First-principles data

We ran DFT (PBE) on ordered Ge0.5Si0.5O2 (No. 5) (under 6 GPa pressure) and found that its volume per atom is 13.4 Å³/atom.
We ran SevenNet-l3i5 (machine-learned potential) on Fe2CoNi3B6 (No. 38) (under biaxial strain of -0.75% in the (010) plane) and found that its E_strain is 0.978 meV/atom and its mean in-plane stress σ_∥ (positive = tensile) is -2.625 GPa.